{"formula": "GaInPSb", "sg": "Pmm2, orthorhombic", "case": "-2% biaxial strain in the (001) plane", "xc": "PBEsol", "calculated band gap [eV]": 0.00}
{"formula": "SnGeO4", "sg": "Cmmm, orthorhombic", "case": "+1% biaxial strain in the (001) plane", "xc": "HSE06@PBE", "calculated band gap [eV]": 2.25}